Task: estimate the r2SCAN meta-GGA result for Co16 Si7 V6 [Fm-3m, cubic].
Answer: net moment 0.0 μB per atom

Q: What does r2SCAN+U+rVV10 give for Cl6 Cr1 In1 Rb2 [Fm-3m, cubic]?
A: The net moment is 0.0 μB per atom.

Task: estimate the r2SCAN+D4 result for CH3Br [Cmc21, orthorhombic].
Answer: net moment 0.0 μB per atom

Q: What does r2SCAN meta-GGA give for Ga1 Hf1 Ni2 [Fm-3m, cubic]?
A: The net moment is 0.0 μB per atom.

Task: estimate the r2SCAN+U+rVV10 result for Cl6 Co1 Cs2 V1 [Pmma, orthorhombic].
Answer: net moment 0.0 μB per atom

Task: estimate the r2SCAN+U result for Br3 Se1 V2 [Ima2, orthorhombic] (remark: the magnetic order is undecided).
Answer: net moment 0.8 μB per atom

Task: estimate the r2SCAN meta-GGA result for Al1 Y2 [Pnma, orthorhombic].
Answer: net moment 0.0 μB per atom

Task: estimate the r2SCAN+rVV10 result for K2Te7 [R-3].
Answer: net moment 0.0 μB per atom

Q: What does r2SCAN meta-GGA give for Li3 Na1 P2 Sr1 [R3m, rhombohedral]?
A: The net moment is 0.0 μB per atom.

Task: estimate the r2SCAN meta-GGA result for Be1 Ge1 O4 Sn1 [Cm, monoclinic].
Answer: net moment 0.0 μB per atom

Task: estimate the r2SCAN meta-GGA result for B4 Cr1 [Immm, orthorhombic].
Answer: net moment 0.0 μB per atom

Q: What does r2SCAN+D4 give for Bi1 F5 [Immm, orthorhombic]?
A: The net moment is 0.0 μB per atom.

Q: What does r2SCAN+U give for Al2 Li2 Ni3 O8 [P1, triclinic] (remark: the magnetic order is undecided)?
A: The net moment is 0.1 μB per atom.

Task: estimate the r2SCAN+rVV10 result for Sr2Sb2C6Se5 [R-3m].
Answer: net moment 0.0 μB per atom

Q: What does PBE0 give for Li2 Lu1 O4 Sc1 [I-4m2, tetragonal]?
A: The net moment is 0.0 μB per atom.

Q: What does DFT (PBE) give for Al1 Mn1 Pt1 [P63/mmc, hexagonal]?
A: The net moment is 0.0 μB per atom.

Q: What does r2SCAN meta-GGA give for Er2 Ge6 Ni1 [Amm2, orthorhombic] (remark: 4f moments left out)?
A: The net moment is 0.0 μB per atom.

Q: What does r2SCAN+U give for Fe1 Na3 O4 [C2/m, monoclinic] (remark: the magnetic order is undecided)?
A: The net moment is 0.4 μB per atom.

Q: What does r2SCAN meta-GGA give for Ge4 Mn3 Ru1 Y2 [P-4m2, tetragonal]?
A: The net moment is 0.3 μB per atom.

Task: estimate the r2SCAN meta-GGA result for Co3 Ni2 Y1 [Cmmm, orthorhombic].
Answer: net moment 0.9 μB per atom

Q: What does r2SCAN meta-GGA give for B2 Fe2 V1 [Cmmm, orthorhombic]?
A: The net moment is 0.0 μB per atom.

Task: estimate the r2SCAN+rVV10 result for Ba2 O2 Te1 Zn1 [P4/mmm, tetragonal].
Answer: net moment 0.0 μB per atom

Task: estimate the r2SCAN meta-GGA result for Br1 O1 Y1 [P4/nmm, tetragonal].
Answer: net moment 0.0 μB per atom

Task: estimate the r2SCAN meta-GGA result for B6 K1 [Pm-3m, cubic].
Answer: net moment 0.0 μB per atom

Task: estimate the r2SCAN meta-GGA result for F6 Pt1 Tc1 [C2/m, monoclinic].
Answer: net moment 0.0 μB per atom

Q: What does HSEsol give for Ba1 I3 Tl1 [R-3, rhombohedral]?
A: The net moment is 0.0 μB per atom.

Task: estimate the r2SCAN+rVV10 result for Ta1 Te4 Ti1 [P2/c, monoclinic].
Answer: net moment 0.0 μB per atom

Q: What does r2SCAN+U give for Co3 Mg1 Ni1 O8 [R3m, rhombohedral] (remark: the magnetic order is undecided)?
A: The net moment is 0.0 μB per atom.

Q: What does r2SCAN meta-GGA give for Na3Pt10Si5 [R32]?
A: The net moment is 0.0 μB per atom.

Task: estimate the r2SCAN meta-GGA result for Ca2 O6 Sr1 W1 [R3, rhombohedral].
Answer: net moment 0.0 μB per atom

Task: estimate the r2SCAN+rVV10 result for Ca1 Cl3 Tl1 [Cmcm, orthorhombic].
Answer: net moment 0.0 μB per atom

Q: What does r2SCAN0 give for Cs2NaErF6 double perovskite (remark: 4f moments left out)?
A: The net moment is 0.0 μB per atom.